First-principles data

Crystal  System  Functional  Remark  Energy of the proposed path's top relative to the gas-phase reactant [eV]
splitting of surface-bound SiFI3 into surface-bound SiFI2 and one iodine adatom on the nickel/silicon-terminated (010) face of NiSi (b the shortest axis, c the longest)  -  rev-vdW-DF2  this method missed its lab check; it probably has a faster way to split; no saddle, as the path falls straight to the products; a reactant or product has no intact minimum  -1.36
reaction SiH2Cl2* → SiH2Cl* + Cl* on Si-terminated TaSi2(10-12) precovered with 7.9 CH3 per nm²  lateral cell area: 1.53 nm²  optB88-vdW//rev-vdW-DF2  the same calculation in rev-vdW-DF2 missed its lab check on clean surfaces' barriers; the layer has a lower arrangement that the search missed; the surface itself rearranges; the layer rearranges into a higher form than its reference, and a lower one may exist; the barrier may be far too high, as the top wasn't joined to the reactant; no saddle, as the path falls straight to the products; further bonds break past the saddle  1.97
the reaction Co(tmeda)Cl2* → Co(tmeda)Cl* + Cl* on Si-terminated CoSi2(111) precovered with 6.1 I per nm²  1.49 nm² cell, tmeda: tetramethylethylenediamine  optB88-vdW//rev-vdW-DF2  the same calculation in rev-vdW-DF2 missed its lab check on clean surfaces' barriers; the layer rearranges into a higher form than its reference, and a lower one may exist; the search may have missed a lower arrangement of the layer; any barrier to entering the layer is left out; no saddle, and the path may rise further  0.30
AlHCl2* → AlCl2* + H* on Co(0001)  -  r2SCAN+rVV10//rev-vdW-DF2  the same calculation in rev-vdW-DF2 missed its lab check; no saddle, as the path falls straight to the products; the top lies below the separated reactants or products  -2.13
the reaction RuCl2(CO)3* → RuCl(CO)3* + Cl* on Ru/Si-terminated CsCl-type RuSi(110) precovered with 16.5 Ru per nm²  0.97 nm² cell  r2SCAN+rVV10//rev-vdW-DF2  the same calculation in rev-vdW-DF2 missed its lab check on clean surfaces' barriers; the program warned about an electronic state; no saddle, as the path falls straight to the products; further bonds break past the saddle; the top lies below the separated reactants or products  -6.89